Calculated properties

1. rhombohedral Sc3BP4 [R3m], keeping the Al3BP4 lattice: r²SCAN mean nearest-neighbour (NN) spacing 2.204 angstrom, mean Sc-site bond distance (CN = 4) 2.354 angstrom
2. orthorhombic cadmium aluminum oxide [Imma], (001) biaxial strain, ε_∥ = +4.5%, ε_⊥ = 0: HSE mean nearest-neighbour (NN) spacing 1.924 angstrom, minimum first-shell coordination distance d_min of Al 1.832 angstrom, longest Al–X distance (X = first-shell neighbor) 2.142 angstrom
3. rhombohedral Pb2HgZn2Te5 [R3m], keeping the Cd2HgZn2Te5 lattice: r²SCAN mean nearest-neighbour (NN) spacing 2.731 angstrom, mean Pb-site bond distance (CN = 4) 2.991 angstrom
4. α-trilithium nitride, (0001) biaxial strain, ε_∥ = +2%, ε_⊥ = 0: r²SCAN mean nearest-neighbour (NN) spacing 2.027 angstrom, minimum first-shell coordination distance d_min of Li 1.928 angstrom, longest Li–X distance (X = first-shell neighbor) 2.126 angstrom
5. orthorhombic Ti3Sn, (001) biaxial strain, ε_∥ = -4.5%, ε_⊥ = 0: r²SCAN mean nearest-neighbour (NN) spacing 2.693 angstrom, minimum first-shell coordination distance d_min of Ti 2.645 angstrom, longest Ti–X distance (X = first-shell neighbor) 2.918 angstrom
6. hexagonal LaSeH [P-6m2], keeping the LuSeH lattice: HSE mean nearest-neighbour (NN) spacing 2.413 angstrom, mean La-site bond distance (CN = 3) 2.170 angstrom
7. orthorhombic W3MoSi8 [Cmmm], (010) biaxial strain, ε_∥ = +3.6%, ε_⊥ = 0: r²SCAN mean nearest-neighbour (NN) spacing 2.582 angstrom, minimum first-shell coordination distance d_min of Si 2.559 angstrom, longest Si–X distance (X = first-shell neighbor) 2.710 angstrom
8. PbCd2S3 [P3m1], on the lattice of PbCd2Se3: HSE mean nearest-neighbour (NN) spacing 2.685 angstrom, mean distance between the S site and its first-shell neighbors 2.706 angstrom
9. trigonal Ru5Pd2Si2Ge2 [P3m1], keeping the Ru5Ni2Si2Ge2 lattice: GGA-PBEsol mean nearest-neighbour (NN) spacing 2.443 angstrom, mean distance between the Pd site and its first-shell neighbors 2.691 angstrom
10. MgTiNi4 [F-43m], on the lattice of MgZrNi4: r²SCAN mean nearest-neighbour (NN) spacing 2.541 angstrom, mean Ti-site bond distance (CN = 16) 2.852 angstrom
11. trigonal GaAlPSb [P3m1], shear strain of +2.25% between the [0001] and [11-20] directions: r²SCAN mean nearest-neighbour (NN) spacing 2.450 angstrom, minimum first-shell coordination distance d_min of Ga 2.468 angstrom, longest Ga–X distance (X = first-shell neighbor) 2.649 angstrom
12. orthorhombic NbMoTe4 [Amm2], uniaxial strain ∥ [100]: +1.6%, transverse dimensions constant: r2SCAN+rVV10 mean nearest-neighbour (NN) spacing 2.745 angstrom, minimum first-shell coordination distance d_min of Nb 2.790 angstrom, longest Nb–X distance (X = first-shell neighbor) 2.798 angstrom
13. cubic PuRh3 [Pm-3m], (110) biaxial strain, ε_∥ = +3%, ε_⊥ = 0: r²SCAN mean nearest-neighbour (NN) spacing 2.807 angstrom, minimum first-shell coordination distance d_min of Pu 2.807 angstrom, longest Pu–X distance (X = first-shell neighbor) 2.891 angstrom
14. MgHgZnTe3 [Imm2], +1.8% shear strain between [010] and [001]: HSE mean nearest-neighbour (NN) spacing 2.738 angstrom, minimum first-shell coordination distance d_min of Mg 2.772 angstrom, longest Mg–X distance (X = first-shell neighbor) 2.793 angstrom
15. tetragonal HgSnSTe [P4/mmm], keeping the PbSnSTe lattice: r²SCAN mean nearest-neighbour (NN) spacing 3.093 angstrom, mean Hg-site bond distance (CN = 6) 3.103 angstrom
16. rhombohedral TiCu2Al4 [R-3m], keeping the TiPt2Al4 lattice: r²SCAN mean nearest-neighbour (NN) spacing 2.556 angstrom, mean Cu-site bond distance (CN = 11) 2.727 angstrom
17. Cr6SnPb [Pm-3], on the lattice of Mo6SnPb: r²SCAN (remark: doubtful: a control may not isolate what it is meant to, or may not be quite as described) mean nearest-neighbour (NN) spacing 2.034 angstrom, mean Cr-site bond distance (CN = 14) 3.017 angstrom
18. rhombohedral BaSrCd2 [R3m], keeping the BaSrZn2 lattice: r²SCAN mean nearest-neighbour (NN) spacing 3.066 angstrom, mean Cd-site bond distance (CN = 3) 2.654 angstrom
19. trigonal PbGeSi [P-3m1], (0001) biaxial strain, ε_∥ = +2.4%, ε_⊥ = 0: r²SCAN mean nearest-neighbour (NN) spacing 2.532 angstrom, minimum first-shell coordination distance d_min of Pb 2.833 angstrom, longest Pb–X distance (X = first-shell neighbor) 2.833 angstrom
20. trigonal ScBN2 [P3m1], keeping the AlBN2 lattice: r2SCAN+rVV10 mean nearest-neighbour (NN) spacing 1.780 angstrom, mean Sc-site bond distance (CN = 3) 1.907 angstrom
21. cubic ReW3O12 [Im-3m], keeping the U3ReO12 lattice: GGA-PBEsol mean nearest-neighbour (NN) spacing 2.012 angstrom, mean W-site bond distance (CN = 6) 2.037 angstrom
22. tetragonal V5Ga4 [I4/mmm], keeping the V5Al4 lattice: r²SCAN mean nearest-neighbour (NN) spacing 2.581 angstrom, mean Ga-site bond distance (CN = 14) 2.852 angstrom
23. ScZrTaO6 [P42nm], +0.75% shear strain between [001] and [110]: r²SCAN mean nearest-neighbour (NN) spacing 2.018 angstrom, minimum first-shell coordination distance d_min of Sc 2.104 angstrom, longest Sc–X distance (X = first-shell neighbor) 2.136 angstrom
24. Cd2Mn2SeTe3 [P3m1], on the lattice of Cd2Zn2SeTe3: r²SCAN mean nearest-neighbour (NN) spacing 2.675 angstrom, mean Mn-site bond distance (CN = 4) 2.663 angstrom
25. tetragonal lanthanum oxide bromide [P4/nmm], keeping the YOBr lattice: HSE06+D3 mean nearest-neighbour (NN) spacing 2.602 angstrom, mean La-site bond distance (CN = 4) 2.314 angstrom
26. orthorhombic scandium sesquiselenide [Immm], keeping the Ag2Se3 lattice: r²SCAN mean nearest-neighbour (NN) spacing 2.611 angstrom, mean Sc-site bond distance (CN = 6) 2.743 angstrom
27. VIrGe [P-42m], on the lattice of TaIrGe: r²SCAN mean nearest-neighbour (NN) spacing 2.583 angstrom, mean distance between the V site and its first-shell neighbors 2.702 angstrom
28. BiCsSe2 [R-3m], on the lattice of SmCsSe2: GGA-PBEsol mean nearest-neighbour (NN) spacing 3.102 angstrom, mean Bi-site bond distance (CN = 6) 2.962 angstrom
29. cubic Fe2Al3Ga [Fd-3m], keeping the Fe2Al3Si lattice: r²SCAN mean nearest-neighbour (NN) spacing 2.393 angstrom, mean Ga-site bond distance (CN = 12) 2.515 angstrom
30. tetragonal Mg2ScTiIr2Zn2 [P-4m2], keeping the Mg2TiVIr2Zn2 lattice: r²SCAN mean nearest-neighbour (NN) spacing 2.644 angstrom, mean Sc-site bond distance (CN = 8) 2.719 angstrom
31. In6Rh2Pt [P-3m1], on the lattice of Mg6Rh2Pt: r²SCAN mean nearest-neighbour (NN) spacing 2.650 angstrom, mean distance between the In site and its first-shell neighbors 2.920 angstrom
32. double perovskite strontium aluminum niobate, uniaxial strain ∥ [111]: +3.6%, transverse dimensions constant: HSE mean nearest-neighbour (NN) spacing 2.109 angstrom, minimum first-shell coordination distance d_min of Sr 2.747 angstrom, longest Sr–X distance (X = first-shell neighbor) 2.831 angstrom